Formula & Functional & Remark & Transition-state imaginary-mode wavenumber with immobile slab atoms, sign dropped [1/cm] & net Bader charge of the adsorbate at the transition state [e] \\
\hline
reaction RhCp(CO)2* → RhCp(CO)* + CO* on Rh(211) & rev-vdW-DF2 & the path may not begin at the reactant's pose; it probably has a faster way to split & 144 & -0.47 \\
reaction Pt(MeCp)(CH2)(CH3)2* → Pt(MeCp)(CH3)2* + CH2* on Si-terminated PtSi(011) (axes b < a < c) & rev-vdW-DF2 & - & 100 & -1.74 \\